[HSE06 on r²SCAN+rVV10 geometries] o-HfO2 (Pca2₁, polar), clamped to the polar phase's (011) plane at +3% biaxial strain, in its own lowest orientation (remark: not checked against measurements): ΔE vs. polar Pca21 film = 0.0 meV per formula unit